DFT results

threefold-coordinated Ge atom bonded to two Ge and one O, close to the Al₂O₃/Ge(001) interface, 0.9 Å into the Ge from interface 1, the upper (001) face of Ge against Al2O3, total charge +1, reaction: Ge-H + H in a bond of the channel → bare Ge + H2 by HSE06 hybrid DFT (remark: one path at one site in one model; the bonds that change differ from those named; not checked against measurements) → ΔEIS relative to a lone neutral dangling bond, H₂ gas and a hole at Ev of Ge 0.62 eV, transition-state energy relative to the isolated neutral dangling bond, gas-phase H₂ and a hole at the Ge valence-band maximum 1.54 eV
Ge dangling bond with three Ge back-bonds in the near-interface region of Ge(001) covered by GeO₂, 1.5 Å into the Ge from interface 2, total charge +1, reaction: Ge-H + H on an anion → bare Ge + H2 by r2SCAN meta-GGA (remark: one path at one site in one model; the reactants have a lower arrangement; not checked against measurements) → ΔEIS relative to a lone neutral dangling bond, H₂ gas and a hole at Ev of Ge -0.41 eV